Simulation summary

Crystal  Space group  Case  Theory  Remark  Result
KNi2Ge2  I4/mmm  (001) face, another termination, nonmagnetic calculation  r2SCAN+rVV10  -  surface formation energy 0.7 J/m^2
Ho5Ir3  P63/mcm  -  r2SCAN meta-GGA  4f moments left out  magnetization M 0.0 μ_B/atom